DFT results

compound  symmetry  system  method  surface formation energy with respect to the bulk and H2 molecules [J m⁻²]
diamond-cubic Ge  Fd-3m, no. 227  (110) surface plane, H-passivated thin film, t = 6.0 Å  PBE  0.371